Computed values

When In₂GeSiO₇ in Cm, No. 8 is calculated with GGA-PBEsol, the unit cell dimension a is 6.600 Å, the lattice parameter b is 8.771 Å, the lattice parameter c is 4.848 Å, the volumetric mass density is 5.352 g/cm3, the mean nearest-neighbour (NN) spacing is 1.764 Å and the conventional unit cell angle β is 102.0 degrees.

When FeCoNi in P2/m, No. 10 ([001] axis strained uniaxially by +1.6%) is calculated with GGA-PBE, the unit cell dimension a is 4.345 Å, the lattice parameter b is 2.494 Å, the lattice parameter c is 6.240 Å, the volumetric mass density is 8.520 g/cm3, the mean nearest-neighbour (NN) spacing is 2.494 Å and the minimum distance from Fe to its nearest neighbors is 2.494 Å.

When ordered Sn₀.₅Ge₀.₅ in R3m, No. 160 (+1.5% (0001) biaxial strain) is calculated with GGA-PBEsol, the unit cell dimension a is 4.381 Å, the lattice parameter c is 42.30 Å, the volumetric mass density is 5.422 g/cm3, the mean nearest-neighbour (NN) spacing is 2.640 Å, the minimum distance from Sn to its nearest neighbors is 2.636 Å and the longest Sn bond length in the first coordination shell is 2.769 Å.

We ran PBE+D3(BJ) on ordered WSe₁.₂₅S₀.₇₅ in Cm, No. 8 (-1.2% (100) biaxial strain) and found that its unit cell dimension a is 25.86 Å, its lattice parameter b is 3.193 Å, its lattice parameter c is 5.520 Å, its volumetric mass density is 9.125 g/cm3, its mean nearest-neighbour (NN) spacing is 2.451 Å and its minimum distance from W to its nearest neighbors is 2.394 Å.

We ran GGA-PBEsol on Cs₂TiCl₃Br₃ in R3m, No. 160 (under 3 GPa) and found that its unit cell dimension a is 7.022 Å, its lattice parameter c is 17.10 Å, its volumetric mass density is 4.502 g/cm3 and its mean nearest-neighbour (NN) spacing is 2.636 Å.

When Hf₂SnGeO₈ in Cmmm, No. 65 (+1.5% (010) biaxial strain) is calculated with r²SCAN, the unit cell dimension a is 6.728 Å, the lattice parameter b is 6.675 Å, the lattice parameter c is 6.340 Å, the volumetric mass density is 7.889 g/cm3, the mean nearest-neighbour (NN) spacing is 1.996 Å and the minimum distance from Hf to its nearest neighbors is 2.079 Å.

As measured, ZnS (P63mc) has a = 3.82, c = 24.96 Å (8H). As measured, ZnS (phase not stated) has a density of 4100 kg/m³, or 4.1 g/cm³ (Ag-activated scintillator). When 8H-ZnS in P63mc is calculated with GGA-PBEsol, the unit cell dimension a is 3.789 Å, the lattice parameter c is 24.79 Å, the volumetric mass density is 4.200 g/cm3 and the mean nearest-neighbour (NN) spacing is 2.321 Å.

We ran GGA-PBE on LuGa₂AlO₆ in R3, No. 146 and found that its unit cell dimension a is 5.135 Å, its lattice parameter c is 13.78 Å, its volumetric mass density is 6.923 g/cm3 and its mean nearest-neighbour (NN) spacing is 1.950 Å.

When CuInO₃ in R3m, No. 160 ([0001] axis strained uniaxially by -0.8%) is calculated with GGA-PBEsol, the unit cell dimension a is 3.410 Å, the lattice parameter c is 16.83 Å, the volumetric mass density is 6.652 g/cm3, the mean nearest-neighbour (NN) spacing is 1.936 Å, the minimum distance from In to its nearest neighbors is 2.154 Å and the longest In bond length in the first coordination shell is 2.224 Å.

We ran LDA on Y₃In₃AlGaN₈ in Cm, No. 8 ([001] axis strained uniaxially by -1.2%) and found that its unit cell dimension a is 21.09 Å, its lattice parameter b is 3.272 Å, its lattice parameter c is 5.584 Å, its volumetric mass density is 7.094 g/cm3, its mean nearest-neighbour (NN) spacing is 2.221 Å and its minimum distance from Al to its nearest neighbors is 2.035 Å.

We ran GGA-PBE on LiPd₂FeO₄ in C2/m, No. 12 (+2% (010) biaxial strain) and found that its unit cell dimension a is 12.29 Å, its lattice parameter b is 2.783 Å, its lattice parameter c is 5.157 Å, its volumetric mass density is 6.443 g/cm3, its mean nearest-neighbour (NN) spacing is 1.925 Å and its minimum distance from O to its nearest neighbors is 1.867 Å.

Experimentally, CaB2SnO6 (R-3) has a = 4.86, c = 15.95 Å and a density of 4.22 g/cm³ (nordenskioldine, dolomite type, calculated from cell, X-ray). When nordenskiöldine (CaB₂SnO₆) is calculated with GGA-PBE, the unit cell dimension a is 4.910 Å, the lattice parameter c is 16.34 Å, the volumetric mass density is 4.036 g/cm3, the mean nearest-neighbour (NN) spacing is 1.557 Å, the minimum distance from Ca to its nearest neighbors is 2.399 Å and the longest Ca bond length in the first coordination shell is 2.399 Å.